A surface Ni atom (bonded to 4 Si, and to F of the adsorbate; 0.2 Å above the adsorbate-free surface's top heavy atom) beside reacted MoF6 (split into F4Mo (on Ni and Si) and 2 × F (on Si)) on bare NiSi(010), in the setting Pnma, whose b is the shortest axis (coverage 0.89 per nm²) was studied in r2SCAN ΔSCF on r2SCAN+rVV10 geometries (remark: its lab check passed, but had no case like this; the thin slab distorts; the surface is metastable, as it has a lower form; other products may be lower), where its Ni 2p3/2 relative binding energy (substrate line set to zero) equals -0.63 eV, its initial-state term of ΔE_B(Ni 2p3/2) relative to the substrate line equals -0.51 eV and its ΔBE_final(Ni 2p3/2) vs. substrate peak equals -0.12 eV.